Q: What does PBE give for PdRuNi2Ge2Si2 (Pm) (1 + 1 superlattice)?
A: The mean distance from Ru to its 5 nearest neighbours is 2.468 Å and the mean distance from Pd to its 5 nearest neighbours is 2.526 Å.